Calculated properties

| compound | symmetry | case | method | remark | result |
|---|---|---|---|---|---|
| RuWMoO8 | Cm | +1.5% (100) biaxial strain, out-of-plane dimension fixed | MACE-MPA-0 (machine-learned potential) | - | energy relative to the unstrained cell 8.181 meV/atom; mean in-plane stress, positive in tension 5.966 GPa |
| Sr2B2O5 | Immm | - | hybrid DFT (HSE06) | - | calculated smallest direct gap 4.853 eV |
| Hg2CdTe3 | I4/mmm | - | HSEsol | - | volume 26.9 Å³/atom |
| Fe5Ni6Sn | C2/m | - | DFT (r2SCAN) | - | mean distance from the Sn site to its 12 nearest neighbours 2.608 Å |
| K2MgCl2Br2 | I4/mmm | - | TASK | - | calculated smallest direct gap 7.515 eV |
| Nb3Ru5Ni4 | Pmmm | - | DFT (PBEsol) | - | density of states within about 0.4 eV of the Fermi level 0.838 states/eV per atom; shear modulus (Hill average) 130.2 GPa; Young's modulus (Hill average) 336.1 GPa; Poisson's ratio (Hill average) 0.291; longitudinal speed of sound in a polycrystal 6.438 km/s; transverse speed of sound in a polycrystal 3.497 km/s |
| XeF3 | P2_1/c | - | rVV10 | - | mean electron effective mass 1.66 m_e |
| C2N2Te | Cmce | - | HSE06+D3 | - | volume 22.9 Å³/atom |
| MgHg3Se3Te | P3m1 | +3% (11-20) biaxial strain, out-of-plane dimension fixed | PET-MAD-S 1.6+D3(BJ) (machine-learned potential) | - | energy relative to the unstrained cell 16.55 meV/atom; mean in-plane stress, positive in tension 2.764 GPa |
| Mn3Pt2Fe3 | R-3m | - | HISS | not the ground state; doubtful: the run may have ended in a false, metastable or unconverged electronic or spin state | density of states within about 0.2 eV of the Fermi level 0.204 states/eV per atom; spin polarisation near the Fermi level 14.46 %; largest spin moment on one atom 4.034 μB |
| Au3Sn | Fm-3m | - | DFT (r2SCAN) | - | density of states within about 0.2 eV of the Fermi level 0.194 states/eV per atom; mean Fermi velocity 11.92 10⁵ m/s; elastic constant C11 99.83 GPa; elastic constant C12 113.6 GPa; elastic constant C44 14.20 GPa |
| Ba2YAgO4 | P4/mmm | - | HSEsol | - | calculated band gap 3.18 eV |